DFT results

SnGe2Si2 (Cm) by GFN1-xTB (tight binding) -> lowest q = 0 optical phonon frequency ν_opt (minus sign if imaginary) 36.35 1/cm